First-principles data

crystal & symmetry & case & functional & result \\
\hline
RbAgS$_{3}$ & C2/c & (001) facet, slab thickness = 10.5 Å & DFT-LDA & electron affinity χ 2.94 eV \\
Rh3Te8 & R-3 & Br substituting for Te (4-fold site), 1 in 24 & DFT (r2SCAN) & DOS within ~0.4 eV of E$_{F}$ 0.298 states/eV per atom \\
Co3Al4 & R3m & - & hybrid DFT (HSE06) & net magnetization 0.69 μB/atom \\
Ga$_{5}$AlAs$_{2}$Sb$_{4}$ & Pm & neutral Sb$_\text{i}$ center, 24-atom cell, chemical potentials of the pure elements & PET-MAD-S 1.6 (machine-learned potential) & formation energy E$_{f}$ 3.53 eV \\